Calculated properties

formula & system & theory & remark & mean nearest-neighbor distance of Ta [Å] & shortest nearest-neighbor distance of Ta [Å] & longest nearest-neighbor distance of Ta [Å] & displacement of Ta from the lattice site [Å] & mean nearest-neighbor distance of the replaced atom in the undoped host [Å] \\
\hline
R3m phase of InGaZnO₄ with tantalum impurities occupying 4% of the gallium lattice sites (4.9×10²⁰ per cm³) & crystal in which Ga and Zn occupy separate layers, dopants in the neutral charge state, periodically repeated, pristine-host r2SCAN cell, 3m point symmetry at the dopant site & DFT-r2SCAN & not checked against measurements & 1.927 & 1.893 & 1.988 & 0.00 & 1.932 \\